Calculated properties

Calculations on H12CuSnN2O6 (P-1, #2) ((100)-plane biaxial strain: +3%, cell clamped out of plane) with r2SCAN+D3(BJ) yield a mean nearest-neighbor separation of 1.092 Å, a distance from tin to the closest atom in its first coordination shell of 2.055 Å and a distance from tin to the furthest atom in its first coordination sphere of 2.109 Å. With r²SCAN, we obtain for SrCaTi2O6 (P4/mmm, #123) (in the unit cell of SrCaHf2O6) a mean nearest-neighbor separation of 2.208 Å and a ⟨dNN⟩ (Ti site, 6-fold coordination) of 2.050 Å. Calculations on Hf4Sn2SiGeO16 (Pmmm, #47) (+1% strain along the [010] axis, no transverse cell relaxation) with GGA-PBE yield a mean nearest-neighbor separation of 1.971 Å, a distance from silicon to the closest atom in its first coordination shell of 1.843 Å and a distance from silicon to the furthest atom in its first coordination sphere of 1.967 Å. With GGA-PBEsol, we obtain for Ba2LaAsO6 (C2/m, #12) (in the unit cell of Ba2LaSbO6) a mean nearest-neighbor separation of 2.182 Å and a ⟨dNN⟩ (As site, 6-fold coordination) of 1.911 Å. Calculations on Bi3Te2Se (P-3m1, #164) (in the unit cell of Bi3Te2S) with PBE+D3(BJ) yield a mean nearest-neighbor separation of 3.019 Å and a ⟨dNN⟩ (Se site, 3-fold coordination) of 2.881 Å. Calculations on LaLuTi2O6 (P4/mmm, #123) (in the unit cell of LaLuAl2O6) with GGA-PBE yield a mean nearest-neighbor separation of 2.022 Å and a ⟨dNN⟩ (Ti site, 6-fold coordination) of 1.873 Å. Calculations on Pd5PtGeSi2 (Amm2, #38) (in the unit cell of Pd5NiGeSi2) with GGA-PBE yield a mean nearest-neighbor separation of 2.454 Å and a ⟨dNN⟩ (Pt site, 12-fold coordination) of 2.763 Å. Calculations on a sheet of Bi4SeTe5 (+2% uniaxial strain along a shortest lattice vector, other dimensions held) with GGA-PBE yield a mean nearest-neighbor separation of 3.058 Å, a thickness between the outermost atoms of 7.559 Å, a distance from selenium to the closest atom in its first coordination shell of 2.868 Å and a distance from selenium to the furthest atom in its first coordination sphere of 2.932 Å. Calculations on CaMn2SbBi (P3m1, #156) (+1.6% strain along the [11-20] axis, no transverse cell relaxation) with LDA yield a mean nearest-neighbor separation of 2.672 Å, a distance from calcium to the closest atom in its first coordination shell of 3.096 Å and a distance from calcium to the furthest atom in its first coordination sphere of 3.177 Å. With r²SCAN, we obtain for BaYCu2O5 (P4/mmm) (-2.25% biaxial strain in the (001) plane, other dimensions held) a mean nearest-neighbor separation of 2.056 Å, a distance from copper to the closest atom in its first coordination shell of 1.915 Å and a distance from copper to the furthest atom in its first coordination sphere of 1.996 Å. Calculations on a 2D slab of GeSb2SeTe3 (+1% uniaxial strain along the shortest lattice vector) with GGA-PBEsol yield a mean nearest-neighbor separation of 2.911 Å, a thickness between the outermost atoms of 10.59 Å, a distance from tellurium to the closest atom in its first coordination shell of 2.778 Å, a distance from tellurium to the furthest atom in its first coordination sphere of 3.179 Å and an in-plane transverse strain of -0.236 %. With GGA-PBEsol, we obtain for Cr3Hf2ZrN6 (Amm2, #38) (shear strain of +4.5% between the [010] and [100] directions) a mean nearest-neighbor separation of 2.080 Å, a distance from chromium to the closest atom in its first coordination shell of 1.973 Å and a distance from chromium to the furthest atom in its first coordination sphere of 2.219 Å. With GGA-PBEsol, we obtain for wurtzite GaP (P63mc) (+1.8% shear strain between [0001] and [11-20]) a mean nearest-neighbor separation of 2.348 Å, a distance from phosphorus to the closest atom in its first coordination shell of 2.348 Å and a distance from phosphorus to the furthest atom in its first coordination sphere of 2.363 Å. With GGA-PBEsol, we obtain for V6PN2 (P-31m, #162) (shear strain of +4.5% between the [11-20] and [1-100] directions) a mean nearest-neighbor separation of 2.001 Å, a distance from nitrogen to the closest atom in its first coordination shell of 1.973 Å and a distance from nitrogen to the furthest atom in its first coordination sphere of 1.982 Å. Calculations on KCaZrBiO6 (F-43m) (on the lattice of KCaZrNbO6) with GGA-PBEsol yield a mean nearest-neighbor separation of 2.186 Å and a ⟨dNN⟩ (Bi site, 6-fold coordination) of 2.029 Å. Calculations on a sheet of NbMoS4 with GGA-PBEsol yield a mean nearest-neighbor separation of 2.410 Å, a thickness between the outermost atoms of 3.114 Å, a lattice parameter a of 3.236 Å, a unit cell dimension b of 5.613 Å and a ⟨dNN⟩ (Mo site, 6-fold coordination) of 2.406 Å. With PBE+D3(BJ), we obtain for W3HfS8 (P-6m2, #187) ((0001)-plane biaxial strain: -3%, cell clamped out of plane) a mean nearest-neighbor separation of 2.418 Å, a distance from hafnium to the closest atom in its first coordination shell of 2.465 Å and a distance from hafnium to the furthest atom in its first coordination sphere of 2.465 Å. Calculations on Pr2SnPd2 (P4/mbm) (on the lattice of Pr2SnGe2) with GGA-PBEsol yield a mean nearest-neighbor separation of 2.853 Å and an average distance from the Pd site to its first coordination shell of 2.739 Å. Calculations on Ti4AlC2Sn (P-6m2, #187) (shear strain of +4.5% between the [11-20] and [0001] directions) with GGA-PBEsol yield a mean nearest-neighbor separation of 2.278 Å, a distance from tin to the closest atom in its first coordination shell of 2.869 Å and a distance from tin to the furthest atom in its first coordination sphere of 3.091 Å. With GGA-PBEsol, we obtain for ordered Hf0.25Ti1.75N (Imm2, #44) (shear strain of +0.75% between the [010] and [001] directions) a mean nearest-neighbor separation of 2.059 Å, a distance from nitrogen to the closest atom in its first coordination shell of 2.031 Å and a distance from nitrogen to the furthest atom in its first coordination sphere of 2.166 Å. Calculations on Mo2BC (I-4m2, #119) ((001)-plane biaxial strain: +2%, cell clamped out of plane) with GGA-PBEsol yield a mean nearest-neighbor separation of 2.100 Å, a distance from molybdenum to the closest atom in its first coordination shell of 2.301 Å and a distance from molybdenum to the furthest atom in its first coordination sphere of 2.454 Å. Calculations on ordered Ga0.5Al0.5Sb (Cm, #8) (+1.6% strain along the [001] axis, no transverse cell relaxation) with LDA yield a mean nearest-neighbor separation of 2.643 Å, a distance from gallium to the closest atom in its first coordination shell of 2.629 Å and a distance from gallium to the furthest atom in its first coordination sphere of 2.654 Å. Calculations on In4TeSeS2 (R3m, #160) (shear strain of +2.25% between the [1-100] and [0001] directions) with PBE+D3(BJ) yield a mean nearest-neighbor separation of 2.650 Å, a distance from indium to the closest atom in its first coordination shell of 2.575 Å and a distance from indium to the furthest atom in its first coordination sphere of 2.800 Å. With GGA-PBE, we obtain for CaGaGeH (P3m1, #156) ((0001) plane strained biaxially by -1%) (remark: doubtful) a mean nearest-neighbor separation of 2.093 Å.